Q: What does HSE06 give for In on Al's site in wurtzite AlN (space group P63mc) (neutral)?
A: The separation between the indium atom and each of its 3 nearest nitrogen atoms is 2.08 Å, the radial force constant kr between In and each of its 3 nearest N neighbours is 11.3 eV/Å², the In–N distance (4th nearest N atom) is 2.11 Å and the bond-stretching force constant k between In and its 4th closest N atom is 9.4 eV/Å².

Task: estimate the r2SCAN result for an In_B center in cubic boron nitride (neutral).
Answer: separation between the indium atom and each of its 4 nearest nitrogen atoms 1.92 Å and radial force constant kr between In and each of its 4 nearest N neighbours 26.1 eV/Å²